Calculated properties

compound; space group; functional; result
CaLa2Cu3; P4/mmm, #123; PET-OMat-S (machine-learned potential); "G_VRH 18.79 GPa; Young's modulus (Voigt–Reuss–Hill average) 49.41 GPa; single-crystal elastic constant C11 61.59 GPa; single-crystal elastic constant C12 34.87 GPa; single-crystal elastic constant C13 33.89 GPa; single-crystal elastic constant C33 73.28 GPa"
Ga3AlAs2Sb2; Amm2; PBEsol; "G_VRH 33.67 GPa; Young's modulus (Voigt–Reuss–Hill average) 84.86 GPa; Hill-averaged Poisson ratio 0.260; empirical-model Hv 5.084 GPa"
V9Ir; C2/m; MACE-MPA-0 (machine-learned potential); "G_VRH 60.22 GPa; Young's modulus (Voigt–Reuss–Hill average) 164.7 GPa; Hill-averaged Poisson ratio 0.368; isotropic aggregate VP 5.993 km s⁻¹; vt (polycrystal) 2.740 km s⁻¹; Debye temperature derived from elastic moduli 386.4 K"
AgAsO3; C2/m, #12; MACE-MPA-0 (machine-learned potential); "G_VRH 29.89 GPa; Young's modulus (Voigt–Reuss–Hill average) 81.73 GPa; Hill-averaged Poisson ratio 0.367; isotropic aggregate VP 4.908 km s⁻¹; vt (polycrystal) 2.247 km s⁻¹; Debye temperature derived from elastic moduli 321.1 K"
CsRbMgI4; I4mm, #107; HSE06; "G_VRH 5.27 GPa; Young's modulus (Voigt–Reuss–Hill average) 13.80 GPa; formation energy referenced to the I4/mmm phases of Cs2MgI4 and Rb2MgI4 1.182 meV atom⁻¹; isotropic aggregate VP 2.215 km s⁻¹"
Hf8Sn; I4/mmm; PET-OMat-S (machine-learned potential); "G_VRH 48.36 GPa; Young's modulus (Voigt–Reuss–Hill average) 125.2 GPa; single-crystal elastic constant C11 161.4 GPa; single-crystal elastic constant C12 61.72 GPa; single-crystal elastic constant C13 80.47 GPa; single-crystal elastic constant C33 145.9 GPa"
Co5Cu2; Immm, #71; EAM (force field); "G_VRH 62.15 GPa; Young's modulus (Voigt–Reuss–Hill average) 165.4 GPa; Hill-averaged Poisson ratio 0.331; isotropic aggregate VP 5.276 km s⁻¹; vt (polycrystal) 2.651 km s⁻¹; Debye temperature derived from elastic moduli 394.3 K"
CdIn2SnAs3P; Cm, #8; r²SCAN; "G_VRH 28.84 GPa; Young's modulus (Voigt–Reuss–Hill average) 74.40 GPa; formation energy referenced to the I-42m phases of CdIn2SnAs4 and CdIn2SnP4 2.448 meV atom⁻¹; Hill-averaged Poisson ratio 0.290; isotropic aggregate VP 4.261 km s⁻¹; vt (polycrystal) 2.318 km s⁻¹"
Rb2PdSSe; Imm2, #44; PBEsol; "G_VRH 15.52 GPa; Young's modulus (Voigt–Reuss–Hill average) 40.16 GPa; Hill-averaged Poisson ratio 0.293; isotropic aggregate VP 3.341 km s⁻¹; vt (polycrystal) 1.806 km s⁻¹"
ZrTi2Pt2NiGe3; Cm; MACE-MPA-0 (machine-learned potential); "G_VRH 58.60 GPa; Young's modulus (Voigt–Reuss–Hill average) 155.9 GPa; highest Γ-point phonon frequency of the simulation cell 248.4 cm-1; formation energy referenced to the Imm2 phases of Ti3Pt2NiGe3 and Zr3Pt2NiGe3 5.978 meV atom⁻¹; Hill-averaged Poisson ratio 0.331; isotropic aggregate VP 5.115 km s⁻¹"
V3MoGe8; Immm; PET-OMAD-S (machine-learned potential); "G_VRH 108.0 GPa; Young's modulus (Voigt–Reuss–Hill average) 260.1 GPa; highest Γ-point phonon frequency of the simulation cell 272.9 cm-1; formation energy referenced to the I4/mmm phases of MoGe2 and VGe2 0.285 meV atom⁻¹; Hill-averaged Poisson ratio 0.204; isotropic aggregate VP 6.037 km s⁻¹"
Rh2Ir3Pt3; C222; MACE-MPA-0 (machine-learned potential); "G_VRH 140.4 GPa; Young's modulus (Voigt–Reuss–Hill average) 366.8 GPa; highest Γ-point phonon frequency of the simulation cell 214.9 cm-1; formation energy referenced to the I4/mmm phases of RhPt3 and RhIr3 33.25 meV atom⁻¹; Hill-averaged Poisson ratio 0.306; isotropic aggregate VP 5.097 km s⁻¹"